* SrCaTi2O6 (P4mm), +2.4% biaxial strain in the (001) plane: DFT (PBEsol) average electron effective mass 0.58 mₑ
* Ga2Te2ClI, nanosheet, in-plane strain: +3%, biaxial: DFT (PBEsol) (remark: doubtful) average electron effective mass 0.23 mₑ
* LiLuO2 (R-3m): DFT (PBEsol) average electron effective mass 0.77 mₑ
* Ga3AlN4 (P3m1): GLLB-SC average electron effective mass 0.24 mₑ
* Sr2AlNbO6 (P4/mmm), -0.75% uniaxial strain along [100]: DFT (PBE) average electron effective mass 0.40 mₑ
* Y2InGaO6 (P-6m2): DFT (PBEsol) average electron effective mass 0.37 mₑ
* GeHf5N8 (I-4): mBJ average electron effective mass 0.88 mₑ
* ScTaO4 (P21/c), in the YTaO4 lattice: AM05 average electron effective mass 0.68 mₑ